When Cs3RbAu2As2 (Pm) is calculated with PBEsol, the ΔEf is -0.48 eV/atom. We ran vdW-DF2 on CrIrS (Cmcm) and found that its ΔEf is -0.38 eV/atom.